Simulation summary

Within r2SCAN+U+rVV10, the (100) face of cupric chromate in P-1 is found to have a surface energy γ of 0.26 J/m2.

When Co2O3 (phase not stated) is measured, the band gap is 1.8 eV (approximate value). dicobalt trioxide in R-3c was studied in r2SCAN+U, where its theoretical E<sub>g</sub> equals 2.34 eV.

Sm4(HO2)(SeO3)4(OH)3·4H2O in P1 was studied in derived from HSE06, and from the study of self-trapping (r2SCAN+rVV10, with the carrier's self-interaction removed), with any spin-orbit correction (remark: 4f levels left out), where its theoretical separation of the self-trapped hole level from the CBM (any SOC correction included in the gap) equals 2.70 eV.

Within r2SCAN+rVV10, Ca<sub>2</sub>O(O<sub>2</sub>) in P2/c is found to have a theoretical density of 3.18 g/cm³, a formation energy with respect to competing phases of 112 meV/atom and a cohesive energy (E<sub>coh</sub>) of 5.13 eV per atom.

Within r2SCAN, the W-Ir compound WIr<sub>3</sub> in Pmmn is found to have a magnetization M of 0.00 μ_B/atom.

HfTi<sub>2</sub>Tl<sub>2</sub>C<sub>2</sub> (hafnium titanium thallium carbide) in R-3m was studied in r2SCAN, where its formation energy per atom equals -0.63 eV per atom.

Ba<sub>12</sub>Ga<sub>3</sub>AlTe<sub>2</sub>O<sub>24</sub> in Pm was studied in r2SCAN+rVV10, where its theoretical density equals 6.47 g/cm³, its formation energy with respect to competing phases equals 28 meV/atom and its cohesive energy (E<sub>coh</sub>) equals 5.36 eV per atom.

LiIn<sub>14</sub>RuO<sub>24</sub> (lithium indium ruthenium oxide) in P-1 was studied in r2SCAN, where its theoretical density equals 6.74 g/cm³, its formation energy with respect to competing phases equals 41 meV/atom and its cohesive energy (E<sub>coh</sub>) equals 4.50 eV per atom.

Within HSE06, Li<sub>2</sub>InAlTeSe<sub>3</sub> in Pc is found to have a theoretical E<sub>g</sub> of 2.87 eV.

Within r2SCAN, BaPdSnSe4 in I4/mcm (remark: the magnetic order is undecided) is found to have a magnetization M of 0.23 μ_B/atom.

Within r2SCAN+rVV10, the Cs-Au compound Cs<sub>2</sub>Au in R3m is found to have a cell volume per atom of 63.6 Å³/atom.

Within r2SCAN, the (110) face of Ni-Pd compound Ni<sub>5</sub>Pd<sub>2</sub> in Ibam (remark: on (110), next to Ni and Pd) is found to have a r²SCAN co-adsorption energy of adjacent H<sub>2</sub>O fragments of -0.60 eV.